ordered Mg0.5Hg0.5S (No. 8) by r2SCAN → bulk modulus 58 GPa
Al3Au4Ca2Sn (No. 115) by r2SCAN → electrons per atom (filled shells, Sn 5p) 3.1, band centre from the Fermi level (filled shells, Sn 5p) -3.51 eV
HfPd4Sb4Zr2 (No. 121) by r2SCAN → bulk over shear modulus 2.45, longitudinal sound speed 4.54 km/s, transverse sound speed 2.33 km/s, mean sound speed 2.61 km/s, Debye temperature 274 K, minimum lattice thermal conductivity 0.64 W/(m K)
Ba2Mg3Ga2 (C2/m) by r2SCAN → electrons per atom (filled shells, Ba 5p) 6.0, band centre from the Fermi level (filled shells, Ba 5p) -14.03 eV, electrons per atom (filled shells, Ga 4s) 1.7, band centre from the Fermi level (filled shells, Ga 4s) -5.91 eV, electrons per atom (filled shells, Ga 4p) 3.4, band centre from the Fermi level (filled shells, Ga 4p) -1.65 eV